{"formula": "gas-phase dissociative ionization e⁻ + ZrCl2(OMe) → ZrCl2⁺ + OCH3 + 2 e⁻", "xc": "r²SCAN-D4//ωB97X-D3(BJ)", "remark": "not checked against measurements", "Eth (thermochemical, 0 K) [eV]": 12.29}
{"formula": "the gas-phase dissociative electron attachment e⁻ + WCl2Br3 → WCl2Br2⁻ + Br", "xc": "r²SCAN-D4//ωB97X-D3(BJ)", "remark": "not checked against measurements", "Eth (thermochemical, 0 K) [eV]": 0.22}
{"formula": "electron-induced loss of a singly charged fluorine cation from gas-phase RuH2F2 leaving neutral RuH2F and 2 free electrons", "xc": "ωB97M-V//ωB97X-D3(BJ)", "remark": "not checked against measurements; a species has a lower, rearranged form", "Eth (thermochemical, 0 K) [eV]": 22.15}
{"formula": "the gas-phase dissociative electron attachment e⁻ + AlH(CF3) → AlH + CF3⁻", "xc": "r²SCAN-D4//ωB97X-D3(BJ)", "remark": "not checked against measurements", "Eth (thermochemical, 0 K) [eV]": 0.49}
{"formula": "gas-phase dissociative electron attachment e⁻ + Ge(CH2SiMe3)Cl3 → GeCl3⁻ + CH2SiMe3", "xc": "ωB97M-V//ωB97X-D3(BJ)", "remark": "not checked against measurements", "Eth (thermochemical, 0 K) [eV]": -0.45}
{"formula": "electron-capture-induced dissociation of vapor-phase Fe(PF3) into PF3 and Fe⁻", "xc": "ωB97M-V//ωB97X-D3(BJ)", "remark": "not checked against measurements; a ground state's spin is unsure", "Eth (thermochemical, 0 K) [eV]": -0.34}
{"formula": "ionizing electron–SiH3(OAc) collision in the gas phase that yields the SiH3 cation, a neutral OAc fragment and 2 free electrons", "xc": "B2GP-PLYP-D3(BJ)//ωB97X-D3(BJ)", "remark": "not checked against measurements", "Eth (thermochemical, 0 K) [eV]": 12.85}
{"formula": "electron-induced dipolar dissociation (DD) of an isolated Cu(OAc) molecule into Cu⁺ and [OAc]⁻", "xc": "r²SCAN-D4//ωB97X-D3(BJ)", "remark": "not checked against measurements", "Eth (thermochemical, 0 K) [eV]": 8.55}
{"formula": "electron-induced loss of a singly charged chlorine cation from gas-phase Zr(SiH3)Cl3 leaving neutral Zr(SiH3)Cl2 and 2 free electrons", "xc": "PBE0-D3(BJ)//ωB97X-D3(BJ)", "remark": "not checked against measurements", "Eth (thermochemical, 0 K) [eV]": 18.07}
{"formula": "the gas-phase dissociative electron attachment e⁻ + ZrCp(NH2) → Zr(NH2) + Cp⁻", "xc": "PBE0-D3(BJ)//ωB97X-D3(BJ)", "remark": "not checked against measurements; a ground state's spin is unsure", "Eth (thermochemical, 0 K) [eV]": 2.93}
{"formula": "gas-phase dissociative ionization e⁻ + NsBu2 → CH3CHNCH(CH3)CH2CH3⁺ + C2H5 + 2 e⁻", "case": "parent molecule: di-sec-butylaminyl radical", "xc": "r²SCAN-D4//ωB97X-D3(BJ)", "remark": "not checked against measurements", "Eth (thermochemical, 0 K) [eV]": 8.83}
{"formula": "dissociative electron ionisation of isolated Zr(OH) (products: Zr⁺, OH, 2 e⁻)", "xc": "ωB97M-V//ωB97X-D3(BJ)", "remark": "not checked against measurements; an atom's spin-orbit lowering may be too small", "Eth (thermochemical, 0 K) [eV]": 11.74}